DFT results

Formula & Space group & Case & Method & Remark & ¹⁹F isotropic hyperfine interaction A_iso [MHz] & Anisotropic ¹⁹F hyperfine constant b (A∥ = a + 2b) [MHz] \\
\hline
θ-Al2O3 & C2/m & F_{O}–Mg_{Al} pair, charge +1, spin 1/2, on the O site with 3 Al at a mean 1.83 Å and the Al site with 6 O at a mean 1.93 Å, about C1 symmetry, nucleus: F with 2 Al at 1.78 to 2.09 Å and 1 Mg at 2.13 Å, part of the defect, 3.11 Å from the atom with the most spin & HSE06 & HSE06, which gave the structure, may spread the hole too far; in a test radical the isotropic part was over 25% off the all-electron value & -3.06 & 1.45 \\